{"compound": "Cu3PS4", "space_group": "Pmn21", "system": "neutral P interstitial, 32-atom cell", "method": "PBE", "maximum atomic displacement in the host lattice [Å]": 0.988}
{"compound": "Sc3In2N5", "space_group": "C2/m", "system": "neutral interstitial lithium (Li_i), supercell size: 30 atoms", "method": "PBEsol", "maximum atomic displacement in the host lattice [Å]": 0.257}
{"compound": "KYOS", "space_group": "Pmm2", "system": "neutral missing oxygen atom (v_O), supercell size: 32 atoms", "method": "PBEsol", "maximum atomic displacement in the host lattice [Å]": 0.216}
{"compound": "In4GaAlAs6", "space_group": "P1", "system": "neutral aluminum self-interstitial (Al_i), supercell size: 24 atoms", "method": "LDA", "maximum atomic displacement in the host lattice [Å]": 2.726}
{"compound": "KCu4S3", "space_group": "P4/mmm", "system": "neutral interstitial hydrogen (H_i), supercell size: 32 atoms", "method": "PBEsol", "maximum atomic displacement in the host lattice [Å]": 1.158}
{"compound": "CrF3", "space_group": "R-3c", "system": "neutral interstitial hydrogen (H_i), supercell size: 32 atoms", "method": "PBEsol", "maximum atomic displacement in the host lattice [Å]": 0.279}
{"compound": "ZrSiTe", "space_group": "P4/nmm", "system": "neutral tellurium self-interstitial (Te_i), supercell size: 24 atoms", "method": "PBEsol", "maximum atomic displacement in the host lattice [Å]": 2.249}
{"compound": "SnSiGe2", "space_group": "R3m", "system": "neutral interstitial oxygen (O_i), supercell size: 32 atoms", "method": "PBEsol", "maximum atomic displacement in the host lattice [Å]": 0.430}
{"compound": "Au2InGa2", "space_group": "P6_3/mmc", "system": "neutral interstitial boron (B_i), supercell size: 30 atoms", "method": "r2SCAN", "maximum atomic displacement in the host lattice [Å]": 0.732}
{"compound": "rock-salt CsCl", "space_group": "Fm-3m", "system": "neutral chlorine self-interstitial (Cl_i), supercell size: 32 atoms", "method": "PBEsol", "maximum atomic displacement in the host lattice [Å]": 0.218}
{"compound": "GeSiO4", "space_group": "C2221", "system": "neutral O interstitial, 24-atom cell", "method": "PBEsol", "maximum atomic displacement in the host lattice [Å]": 0.880}
{"compound": "InGa2As3", "space_group": "P3m1", "system": "neutral indium self-interstitial (In_i), supercell size: 24 atoms", "method": "PBE", "maximum atomic displacement in the host lattice [Å]": 2.425}
{"compound": "SnP3", "space_group": "R-3m", "system": "neutral missing phosphorus atom (v_P), supercell size: 32 atoms", "method": "PBEsol", "maximum atomic displacement in the host lattice [Å]": 1.043}
{"compound": "Zn2HgSeTe2", "space_group": "P3m1", "system": "neutral interstitial copper (Cu_i), supercell size: 24 atoms", "method": "PBEsol", "maximum atomic displacement in the host lattice [Å]": 0.125}
{"compound": "Ba2FeNbO6", "space_group": "Amm2", "system": "neutral niobium self-interstitial (Nb_i), supercell size: 30 atoms", "method": "PBE", "remark": "not the ground state", "maximum atomic displacement in the host lattice [Å]": 2.957}
{"compound": "InGa5P5Sb", "space_group": "P3m1", "system": "neutral antimony self-interstitial (Sb_i), supercell size: 36 atoms", "method": "LDA", "maximum atomic displacement in the host lattice [Å]": 0.839}